{"compound": "ZrPdSn", "space_group": "F-43m", "method": "Meep, on r2SCAN with the gap of HSE06", "wire-grid polarisation extinction ratio for 365 nm light [dB]": 40.5, "wire-grid polarizer transmittance at 365 nm [%]": 63}
{"compound": "ScInTeSe", "space_group": "R3m", "method": "Meep, on r2SCAN with the gap of HSE06", "wire-grid polarisation extinction ratio for 365 nm light [dB]": 39.2, "wire-grid polarizer transmittance at 365 nm [%]": 62}
{"compound": "Sc2NiRu", "space_group": "Fm-3m", "system": "gap: HSE06, wavelength: 365, period: 100, width: 30, height: 150", "method": "Meep, on r2SCAN", "wire-grid polarisation extinction ratio for 365 nm light [dB]": 34.9, "wire-grid polarizer transmittance at 365 nm [%]": 63}
{"compound": "FeRh15O24", "space_group": "P1", "method": "Meep, on r2SCAN+U with the gap of HSE06", "wire-grid polarisation extinction ratio for 365 nm light [dB]": 39.1, "wire-grid polarizer transmittance at 365 nm [%]": 57}
{"compound": "BaLa2O2", "space_group": "I4/mmm", "method": "Meep, on r2SCAN", "wire-grid polarisation extinction ratio for 365 nm light [dB]": 3.8, "wire-grid polarizer transmittance at 365 nm [%]": 58}
{"compound": "CdSb2Se2S2", "space_group": "C2/m", "method": "Meep, on r2SCAN+D4 with the gap of HSE06", "wire-grid polarisation extinction ratio for 365 nm light [dB]": 38.8, "wire-grid polarizer transmittance at 365 nm [%]": 58}
{"compound": "Tm6TaO12", "space_group": "R-3", "method": "Meep, on r2SCAN", "wire-grid polarisation extinction ratio for 365 nm light [dB]": 0.2, "wire-grid polarizer transmittance at 365 nm [%]": 96}
{"compound": "DySb2AsSe6", "space_group": "P21/m", "method": "Meep, on r2SCAN with the gap of HSE06", "wire-grid polarisation extinction ratio for 365 nm light [dB]": 52.4, "wire-grid polarizer transmittance at 365 nm [%]": 60}
{"compound": "TaMoN", "space_group": "P4/nmm", "system": "gap: HSE06, wavelength: 365, period: 100, width: 30, height: 150", "method": "an index that was given by hand", "remark": "a lower bound, with an index that was given by hand", "wire-grid polarisation extinction ratio for 365 nm light [dB]": 67.6}
{"compound": "ε-titanium(II) oxide", "system": "gap: HSE06, wavelength: 365, period: 100, width: 30, height: 150", "method": "Meep, on r2SCAN", "wire-grid polarisation extinction ratio for 365 nm light [dB]": 27.9, "wire-grid polarizer transmittance at 365 nm [%]": 67}
{"compound": "Tc3O8", "space_group": "Pmma", "system": "gap: HSE06, wavelength: 365, period: 100, width: 30, height: 150", "method": "Meep, on r2SCAN", "wire-grid polarisation extinction ratio for 365 nm light [dB]": 19.5, "wire-grid polarizer transmittance at 365 nm [%]": 68}
{"compound": "TaW2GeSi5", "space_group": "I4mm", "system": "gap: HSE06, wavelength: 365, period: 100, width: 27, height: 150", "method": "Meep, on r2SCAN", "wire-grid polarisation extinction ratio for 365 nm light [dB]": 57.3, "wire-grid polarizer transmittance at 365 nm [%]": 65}
{"compound": "SrMgZnSb2", "space_group": "P3m1", "system": "gap: G0W0, wavelength: 365, period: 100, width: 30, height: 150", "method": "Meep, on r2SCAN with the gap of G₀W₀@r2SCAN", "wire-grid polarisation extinction ratio for 365 nm light [dB]": 44.5, "wire-grid polarizer transmittance at 365 nm [%]": 55}
{"compound": "W2OsN", "space_group": "P-6m2", "method": "Meep, on r2SCAN", "wire-grid polarisation extinction ratio for 365 nm light [dB]": 51.8, "wire-grid polarizer transmittance at 365 nm [%]": 54}
{"compound": "TaPtGa", "space_group": "F-43m", "system": "gap: G0W0, wavelength: 365, period: 100, width: 30, height: 150", "method": "Meep, on r2SCAN with the gap of G₀W₀@r2SCAN", "wire-grid polarisation extinction ratio for 365 nm light [dB]": 38.5, "wire-grid polarizer transmittance at 365 nm [%]": 69}
{"compound": "La3Ru8B6", "space_group": "Fmmm", "method": "Meep, on r2SCAN", "wire-grid polarisation extinction ratio for 365 nm light [dB]": 34.9, "wire-grid polarizer transmittance at 365 nm [%]": 64}
{"compound": "W3Ni3B2", "space_group": "P-62m", "method": "Meep, on r2SCAN", "wire-grid polarisation extinction ratio for 365 nm light [dB]": 36.2, "wire-grid polarizer transmittance at 365 nm [%]": 65}
{"compound": "Sr8Zr2Ta19Fe19Co2Sb21S8", "space_group": "P3m1", "method": "Meep, on r2SCAN with the gap of HSE06", "wire-grid polarisation extinction ratio for 365 nm light [dB]": 40.6, "wire-grid polarizer transmittance at 365 nm [%]": 63}
{"compound": "Ca4Bi2O", "space_group": "I4/mmm", "method": "Meep, on r2SCAN with the gap of HSE06", "wire-grid polarisation extinction ratio for 365 nm light [dB]": 31.2, "wire-grid polarizer transmittance at 365 nm [%]": 64}
{"compound": "W4Re3CN2", "space_group": "P-6m2", "method": "Meep, on r2SCAN", "wire-grid polarisation extinction ratio for 365 nm light [dB]": 42.8, "wire-grid polarizer transmittance at 365 nm [%]": 62}
{"compound": "Ru3OsGa4Al4", "space_group": "P4mm", "system": "gap: HSE06, wavelength: 365, period: 100, width: 30, height: 170", "method": "Meep, on r2SCAN", "remark": "a lower bound", "wire-grid polarisation extinction ratio for 365 nm light [dB]": 67.3}
{"compound": "Sc2RuAl", "space_group": "P4/mmm", "system": "gap: HSE06, wavelength: 365, period: 100, width: 30, height: 150", "method": "Meep, on r2SCAN", "wire-grid polarisation extinction ratio for 365 nm light [dB]": 32.2, "wire-grid polarizer transmittance at 365 nm [%]": 65}
{"compound": "Cu2CoO2(BO3) ludwigite", "method": "Meep, on r2SCAN+U with the gap of HSE06", "wire-grid polarisation extinction ratio for 365 nm light [dB]": 0.7, "wire-grid polarizer transmittance at 365 nm [%]": 96}
{"compound": "Sr7CaIr2O12", "space_group": "R32", "method": "Meep, on r2SCAN with the gap of HSE06", "wire-grid polarisation extinction ratio for 365 nm light [dB]": 1.7, "wire-grid polarizer transmittance at 365 nm [%]": 91}